First-principles data

- gaseous MoH2F, name: fluorodihydridomolybdenum: binary-encounter-Bethe (BEB) theory on Hartree-Fock orbitals with an ωB97M-V threshold (remark: not checked against measurements; Hartree-Fock's electronic state may differ from DFT's) total electron-impact ionization cross section at 10 eV 0.0702 Å², total electron-impact ionization cross section at 12 eV 0.238 Å², total electron-impact ionization cross section at 15 eV 1.04 Å², total electron-impact ionization cross section at 20 eV 2.48 Å², total electron-impact ionization cross section at 30 eV 4.50 Å², total electron-impact ionization cross section at 50 eV 6.04 Å²
- gaseous SbH2(OEt), name: ethoxodihydridoantimony: binary-encounter-Bethe (BEB) theory on Hartree-Fock orbitals with an ωB97M-V threshold (remark: not checked against measurements) total electron-impact ionization cross section at 10 eV 0.0457 Å², total electron-impact ionization cross section at 12 eV 0.502 Å², total electron-impact ionization cross section at 15 eV 1.77 Å², total electron-impact ionization cross section at 20 eV 4.40 Å², total electron-impact ionization cross section at 30 eV 8.23 Å², total electron-impact ionization cross section at 50 eV 11.2 Å²
- gaseous TaHCl2, name: dichlorohydridotantalum: binary-encounter-Bethe (BEB) theory on Hartree-Fock orbitals with an ωB97M-V threshold (remark: not checked against measurements; Hartree-Fock's electronic state may differ from DFT's) total electron-impact ionization cross section at 10 eV 0.194 Å², total electron-impact ionization cross section at 12 eV 0.519 Å², total electron-impact ionization cross section at 15 eV 1.78 Å², total electron-impact ionization cross section at 20 eV 4.71 Å², total electron-impact ionization cross section at 30 eV 8.22 Å², total electron-impact ionization cross section at 50 eV 10.8 Å²
- gaseous VO(OiPr)3, name: triisopropoxooxovanadium: binary-encounter-Bethe (BEB) theory on Hartree-Fock orbitals with an ωB97M-V threshold (remark: not checked against measurements; Hartree-Fock's electronic state may differ from DFT's) total electron-impact ionization cross section at 10 eV 0.0378 Å², total electron-impact ionization cross section at 12 eV 0.259 Å², total electron-impact ionization cross section at 15 eV 1.84 Å², total electron-impact ionization cross section at 20 eV 8.04 Å², total electron-impact ionization cross section at 30 eV 18.3 Å², total electron-impact ionization cross section at 50 eV 27.9 Å²
- gaseous RhCl, name: rhodium monochloride: binary-encounter-Bethe (BEB) theory on Hartree-Fock orbitals with an ωB97M-V threshold (remark: not checked against measurements; Hartree-Fock's electronic state may differ from DFT's) total electron-impact ionization cross section at 10 eV 0.118 Å², total electron-impact ionization cross section at 12 eV 0.784 Å², total electron-impact ionization cross section at 15 eV 2.23 Å², total electron-impact ionization cross section at 20 eV 4.43 Å², total electron-impact ionization cross section at 30 eV 7.05 Å², total electron-impact ionization cross section at 50 eV 9.02 Å²
- gaseous Si(nBu)F2, name: butyldifluorosilicon: binary-encounter-Bethe (BEB) theory on Hartree-Fock orbitals with an ωB97M-V threshold (remark: not checked against measurements) total electron-impact ionization cross section at 10 eV 0.189 Å², total electron-impact ionization cross section at 12 eV 0.406 Å², total electron-impact ionization cross section at 15 eV 1.23 Å², total electron-impact ionization cross section at 20 eV 3.86 Å², total electron-impact ionization cross section at 30 eV 8.62 Å², total electron-impact ionization cross section at 50 eV 13.0 Å²
- gaseous SiH2(SH), name: dihydrido(sulfanyl)silicon: binary-encounter-Bethe (BEB) theory on Hartree-Fock orbitals with an ωB97M-V threshold (remark: not checked against measurements) total electron-impact ionization cross section at 10 eV 0.320 Å², total electron-impact ionization cross section at 12 eV 0.789 Å², total electron-impact ionization cross section at 15 eV 1.97 Å², total electron-impact ionization cross section at 20 eV 4.07 Å², total electron-impact ionization cross section at 30 eV 6.65 Å², total electron-impact ionization cross section at 50 eV 8.23 Å²
- gaseous HfH(vinyl)3, name: hydridotrivinylhafnium: binary-encounter-Bethe (BEB) theory on Hartree-Fock orbitals with an ωB97M-V threshold (remark: not checked against measurements; Hartree-Fock's electronic state may differ from DFT's) total electron-impact ionization cross section at 10 eV 0.0531 Å², total electron-impact ionization cross section at 12 eV 1.19 Å², total electron-impact ionization cross section at 15 eV 3.75 Å², total electron-impact ionization cross section at 20 eV 7.93 Å², total electron-impact ionization cross section at 30 eV 13.9 Å², total electron-impact ionization cross section at 50 eV 18.4 Å²